{"formula": "Mg2Ti3O8", "sg": "P63mc", "case": "Cl on O's site, site 6c at 0.16 0.84 0.27", "xc": "r2SCAN with HSE06 band edges", "remark": "further charges may be stable", "0–0 transition energy for hole capture starting from charge state 0 [eV]": 3.59, "reorganization energy for hole capture by the q = 0 defect [eV]": 0.73, "average phonon energy for hole capture in charge state 0 [meV]": 75, "Huang–Rhys factor (lower bound) for hole capture in the 0 charge state": 9.7, "classical barrier for nonradiative hole capture in charge state 0 [eV]": 2.79, "peak photon energy emitted if hole capture by the 0 charge state is radiative [eV]": 2.86}
{"formula": "Y2CS", "sg": "R-3m", "case": "(10-11) surface, ending in half a plane of S over Y", "xc": "r²SCAN", "directionally averaged tensile surface stress [N/m]": 1.1}
{"formula": "V5S2Se2", "sg": "I4/m", "case": "random-alloy phase", "xc": "r²SCAN", "remark": "The cell didn't keep the structure that is given, since the atoms of one kind of site moved 0.16 Å together, so its values are those of a distorted form", "average length of the vanadium–sulfur bonds in this structure [Å]": 2.51, "average length of the vanadium–selenium bonds in this structure [Å]": 2.61}
{"formula": "Bi2MgS4(100) slab", "sg": "C2/m", "case": "Bi-terminated, with S beneath", "xc": "r²SCAN", "outward relaxation of surface Bi atoms relative to the slab center [Å]": -0.14}